When a Ga atom (bonded to 5 O; 3.56 Å from the defect) at an O vacancy (charge +2; the missing O was bonded to 1 In, 1 Ga and 2 Zn; nearest metals Ga at 2.0 Å, Zn at 2.1 Å, Zn at 2.2 Å, In at 2.4 Å and Ga at 3.5 Å) in non-crystalline InGaZnO₄ is calculated with r²SCAN (remark: such values missed their lab check; a learned potential made the glass), the ⁷¹Ga NMR quadrupolar coupling parameter C_Q is -17.3 MHz and the asymmetry parameter of the nuclear quadrupole interaction is 0.81.

We ran r²SCAN on a Ga atom (bonded to 5 O; 2.51 Å from the defect) at interstitial H (charge -1; as a hydroxyl; nearest metals Ga at 2.4 Å, Ga at 2.5 Å, Ga at 2.5 Å, Ga at 2.6 Å and Ga at 2.9 Å) in non-crystalline Ga₂O₃ (remark: such values missed their lab check; a learned potential made the glass; metals trap two of the electrons, and in HSE06 such forms are almost never as stable as charge +1) and found that its ⁷¹Ga NMR quadrupolar coupling parameter C_Q is 6.9 MHz and its asymmetry parameter of the nuclear quadrupole interaction is 0.56.

We ran HSE06 on r²SCAN geometries on a Ga atom (bonded to 5 O; 2.72 Å from the defect) at an O vacancy holding two H (charge +2; as one H on metal and a hydroxyl; the missing O was bonded to 1 In and 2 Ga; nearest metals Ga at 1.6 Å, In at 2.1 Å, Ga at 2.7 Å, Ga at 3.0 Å and In at 3.2 Å) in non-crystalline In-Ga oxide of metal composition In:Ga = 1:1 (remark: such values missed their lab check; a learned potential made the glass) and found that its ⁷¹Ga NMR quadrupolar coupling parameter C_Q is -7.9 MHz.

We ran HSE06 on r²SCAN geometries on a Ga atom (bonded to 4 O; 3.58 Å from the defect) at an O vacancy holding two H (charge 0; as two H on metals; the missing O was bonded to 2 Ga and 1 Zn; nearest metals Ga at 1.7 Å, Zn at 2.0 Å, Ga at 2.0 Å, Ga at 3.1 Å and In at 3.4 Å) in amorphous In-Ga-Zn oxide (In:Ga:Zn = 1:3:2) (remark: such values missed their lab check; a learned potential made the glass) and found that its ⁷¹Ga NMR quadrupolar coupling parameter C_Q is 16.3 MHz.

We ran r²SCAN on a Ga atom (bonded to 4 O; 3.68 Å from the defect) at an O vacancy (charge 0; the missing O was bonded to 1 Ga and 2 Zn; nearest metals Ga at 1.4 Å, Zn at 1.6 Å, Zn at 2.2 Å, Ga at 3.1 Å and Ga at 3.5 Å) in amorphous Ga-Zn oxide (Ga:Zn = 1:1) (remark: such values missed their lab check; a learned potential made the glass) and found that its ⁷¹Ga NMR quadrupolar coupling parameter C_Q is -22.8 MHz and its asymmetry parameter of the nuclear quadrupole interaction is 0.54.